Within r²SCAN+rVV10, single Ca atom on freestanding monolayer 1H-WSe₂ with one W and three adjacent Se atoms removed from the upper face (where the adatom comes to rest after approaching the upper face) (remark: this method missed its lab check) is found to have a height above the sheet's mid-plane of 0.96 Å.
Within r²SCAN+rVV10, Mg adatom on free-standing 1L 1H-MoSe₂ with one top-face Se atom exchanged for O (saddle-point geometry for through-sheet diffusion) is found to have a height above the sheet's mid-plane of -1.51 Å, a Bader charge of Mg of 1.64 e, a Hirshfeld moment of Mg of 0.03 μB, a net spin moment of 0.0 μB, a shortest Mg-O distance of 2.06 Å and a shortest Mg-Se distance of 2.32 Å.
single Nb atom on suspended single-layer 1T-SnS₂ with one V_S in the top face (saddle-point geometry for through-sheet diffusion) was studied in r²SCAN+rVV10, where its height above the sheet's mid-plane equals 1.60 Å, its Bader charge of Nb equals 1.22 e, its Hirshfeld moment of Nb equals 0.92 μB, its net spin moment equals 1 μB, its shortest Nb-S distance equals 2.37 Å and its shortest Nb-Sn distance equals 2.65 Å.